First-principles data

compound  symmetry  case  functional  remark  formation energy [eV atom⁻¹]  measured
Ti4Fe3Ir  P4/mmm  -  BEEF-vdW  doubtful: it includes the strain energy of another functional's geometry  -0.5  -
Ti6AlSn  P-6m2  1 + 1 superlattice  BEEF-vdW  doubtful: it includes the strain energy of another functional's geometry  -0.3  -
MoWCo8Pt2  P-4m2  1 + 1 superlattice  AM05  doubtful: it includes the strain energy of another functional's geometry  0.0  -
Pt5Pb  Cmmm  -  optB86b-vdW  doubtful: it includes the strain energy of another functional's geometry  0.0  -
Ti2Co4CuRh  P4/mmm  2 + 2 superlattice  MACE-MPA-0 (machine-learned potential)  -  -0.3  -
AgCuAuI2Br2  P-4  2 + 2 superlattice  PBEsol  -  -0.3  -
Mn2Mo2Fe  P4/n  2 + 2 superlattice  SevenNet-l3i5 (machine-learned potential)  -  0.1  -
CoNiIr4Si4  P-3m1  2 + 2 superlattice  AM05  -  -0.6  -
orthorhombic Cu2GeSe3  Imm2  -  PBEsol  -  -0.2  formation enthalpy -173.9 kJ/mol (298 K, EMF)
SrInSnH  P3m1  -  HSE06  -  -0.4  -
MgZrCo2Ni2  Imm2  1 + 1 superlattice  rVV10  -  -0.3  -
NbPt2  Immm  -  r2SCAN+rVV10  doubtful: it includes the strain energy of another functional's geometry  -0.7  -